Computed values

When the loss of one H atom from adsorbed CH₃CCHC to the Co/Si-terminated CoSi(100) surface, leaving CH₂CCHC* and H* is calculated with harmonic transition-state theory on rev-vdW-DF2 (remark: this method missed its lab check on barriers), the log10 of the forward rate constant in s⁻¹ at 200 °C is 5.8, the log10 of the forward rate constant in s⁻¹ at 300 °C is 7.0, the log10 of the forward rate constant in s⁻¹ at 400 °C is 7.9 and the log10(k_rev/s⁻¹) at 300 °C, per site at unit coverages is 10.4.

We ran harmonic transition-state theory on RPBE//rev-vdW-DF2 on the conversion of adsorbed H₂O and adsorbed iodine into adsorbed HI and adsorbed OH on Al/Co-terminated CoAl(110) and found that its log10(k_f/s⁻¹) at 200 °C, per site at unit coverages is -3.2, its log10(k_f/s⁻¹) at 300 °C, per site at unit coverages is -0.6, its log10(k_f/s⁻¹) at 400 °C, per site at unit coverages is 1.2 and its log10(k_rev/s⁻¹) at 300 °C, per site at unit coverages is 10.9.

We ran harmonic transition-state theory on r²SCAN+rVV10//rev-vdW-DF2 on Ir–ring bond cleavage in Ir(cyclo[C(CHCH₃)CHCHCHCH])(CO)₂* on Ir(111) to give adsorbed Ir(CO)₂ and adsorbed cyclo[C(CHCH₃)CHCHCHCH] (remark: the same calculation in rev-vdW-DF2 missed its lab check on barriers) and found that its log10 of the forward rate constant in s⁻¹ at 200 °C is 6.2, its log10 of the forward rate constant in s⁻¹ at 300 °C is 7.4, its log10 of the forward rate constant in s⁻¹ at 400 °C is 8.2 and its log10(k_rev/s⁻¹) at 300 °C, per site at unit coverages is 5.7.

We ran harmonic transition-state theory on r²SCAN+rVV10//rev-vdW-DF2 on the reaction Ru(cymene)(tmm)* → Ru(CH2C(CH)CH2)(cymene)* + H* on Ru(0001) precovered with 10.1 H per nm² (1.59 nm² cell, cymene: p-cymene, tmm: trimethylenemethane) (remark: the same calculation in rev-vdW-DF2 missed its lab check on clean surfaces' barriers; the search may have missed a lower arrangement of the layer; may be too fast, as any rise to the separated fragments isn't counted) and found that its log10 of the forward rate constant in s⁻¹ at 200 °C is 11.4, its log10 of the forward rate constant in s⁻¹ at 300 °C is 11.7 and its log10 of the forward rate constant in s⁻¹ at 400 °C is 11.9.

We ran harmonic transition-state theory on optB88-vdW//rev-vdW-DF2 on the reaction MoO(OH)I2* → MoOI2* + OH* on Mo(111) (remark: the same calculation in rev-vdW-DF2 missed its lab check on barriers; the barrier may be far too high, as the path may not begin at the reactant's lowest pose; only an estimate, as no saddle converged) and found that its log10 of the forward rate constant in s⁻¹ at 200 °C is 3.0, its log10 of the forward rate constant in s⁻¹ at 300 °C is 4.8 and its log10 of the forward rate constant in s⁻¹ at 400 °C is 6.0.

When the reaction SiH2Cl* → SiH2* + Cl* on Si-terminated ZrSi2(021) (axes c < a < b) is calculated with harmonic transition-state theory on r²SCAN+rVV10//rev-vdW-DF2 (remark: the same calculation in rev-vdW-DF2 missed its lab check on barriers; the barrier may be too low, as DFT didn't follow the whole path), the log10 of the forward rate constant in s⁻¹ at 200 °C is 8.6, the log10 of the forward rate constant in s⁻¹ at 300 °C is 9.2, the log10 of the forward rate constant in s⁻¹ at 400 °C is 9.6 and the log10(k_rev/s⁻¹) at 300 °C, per site at unit coverages is 3.4.

When dissociation of adsorbed C₂H₄ into 2 adsorbed CH₂ on Pt(111) is calculated with harmonic transition-state theory on optB88-vdW//rev-vdW-DF2 (remark: the same calculation in rev-vdW-DF2 missed its lab check on barriers), the log10 of the forward rate constant in s⁻¹ at 200 °C is -8.3, the log10 of the forward rate constant in s⁻¹ at 300 °C is -4.5, the log10 of the forward rate constant in s⁻¹ at 400 °C is -1.9, the log10(k_rev/s⁻¹) at 300 °C, per site at unit coverages is 0.7 and the log10 of the reaction probability per gas-surface collision at 300 °C is -9.2.

We ran harmonic transition-state theory on RPBE//rev-vdW-DF2 on the reaction Al(CH₃)₃* + RhCl₃* → Al(CH₃)₃Cl* + RhCl₂* on the Al/Rh-terminated RhAl(110) surface (remark: close to its periodic image, so may depend on the cell's size; further bonds break past the saddle) and found that its log10(k_f/s⁻¹) at 200 °C, per site at unit coverages is 8.0, its log10(k_f/s⁻¹) at 300 °C, per site at unit coverages is 8.6 and its log10(k_f/s⁻¹) at 400 °C, per site at unit coverages is 9.1.

We ran harmonic transition-state theory on RPBE//rev-vdW-DF2 on CH₃N(ads) → CH₃(ads) + N(ads) on the Co(0001) surface and found that its log10 of the forward rate constant in s⁻¹ at 200 °C is -3.9, its log10 of the forward rate constant in s⁻¹ at 300 °C is -0.9, its log10 of the forward rate constant in s⁻¹ at 400 °C is 1.2 and its log10(k_rev/s⁻¹) at 300 °C, per site at unit coverages is 1.9.

We ran harmonic transition-state theory on rev-vdW-DF2 on SiH₂SiH₂_ads → 2 SiH₂_ads on PtSi(011) (Si-term., b < a < c) (remark: this method missed its lab check on barriers) and found that its log10 of the forward rate constant in s⁻¹ at 200 °C is 1.4, its log10 of the forward rate constant in s⁻¹ at 300 °C is 3.3, its log10 of the forward rate constant in s⁻¹ at 400 °C is 4.6 and its log10(k_rev/s⁻¹) at 300 °C, per site at unit coverages is 7.5.

We ran harmonic transition-state theory on rev-vdW-DF2 on the reaction MoO2(NH2)Cl* → MoO2Cl* + NH2* on Mo/N-terminated β-Mo2N(001) (remark: this method missed its lab check on barriers) and found that its log10 of the forward rate constant in s⁻¹ at 200 °C is 3.7, its log10 of the forward rate constant in s⁻¹ at 300 °C is 5.4, its log10 of the forward rate constant in s⁻¹ at 400 °C is 6.6 and its log10(k_rev/s⁻¹) at 300 °C, per site at unit coverages is 11.7.

When the elementary step COOH* → CO* + OH* over (Ni,Si)-terminated NiSi(010) indexed with b < a < c is calculated with harmonic transition-state theory on RPBE//rev-vdW-DF2 (remark: the saddle is mainly another motion than the bond's breaking), the log10 of the forward rate constant in s⁻¹ at 200 °C is 8.7, the log10 of the forward rate constant in s⁻¹ at 300 °C is 9.6, the log10 of the forward rate constant in s⁻¹ at 400 °C is 10.2 and the log10(k_rev/s⁻¹) at 300 °C, per site at unit coverages is -0.1.

When COOH* → CO* + OH* on Si-terminated tetragonal WSi₂(112) is calculated with harmonic transition-state theory on RPBE//rev-vdW-DF2, the log10 of the forward rate constant in s⁻¹ at 200 °C is 7.7, the log10 of the forward rate constant in s⁻¹ at 300 °C is 8.9, the log10 of the forward rate constant in s⁻¹ at 400 °C is 9.7 and the log10(k_rev/s⁻¹) at 300 °C, per site at unit coverages is -0.8.

When the reaction ring-C6* → chain-C6* on Si-terminated CoSi2(111) (chain-C6: a chain of bare carbon atoms, ring-C6: a ring of bare carbon atoms) is calculated with harmonic transition-state theory on optB88-vdW//rev-vdW-DF2 (remark: the same calculation in rev-vdW-DF2 missed its lab check on barriers), the log10 of the forward rate constant in s⁻¹ at 200 °C is 7.5, the log10 of the forward rate constant in s⁻¹ at 300 °C is 8.5 and the log10 of the forward rate constant in s⁻¹ at 400 °C is 9.3.

When the elementary step CH₃N(CH)CH₃* + O* → CH₃N(C)CH₃* + OH* on W(110) is calculated with harmonic transition-state theory on optB88-vdW//rev-vdW-DF2 (remark: the same calculation in rev-vdW-DF2 missed its lab check on barriers), the log10(k_f/s⁻¹) at 200 °C, per site at unit coverages is 1.1, the log10(k_f/s⁻¹) at 300 °C, per site at unit coverages is 3.2, the log10(k_f/s⁻¹) at 400 °C, per site at unit coverages is 4.7 and the log10(k_rev/s⁻¹) at 300 °C, per site at unit coverages is 9.1.

When the reaction RhCp(CO)* → Rh(CO)* + (Cp)* on Rh(111) is calculated with harmonic transition-state theory on rev-vdW-DF2 (remark: this method missed its lab check on barriers; DFT didn't follow the whole path), the log10 of the forward rate constant in s⁻¹ at 200 °C is 5.7, the log10 of the forward rate constant in s⁻¹ at 300 °C is 7.0, the log10 of the forward rate constant in s⁻¹ at 400 °C is 8.0 and the log10(k_rev/s⁻¹) at 300 °C, per site at unit coverages is 6.4.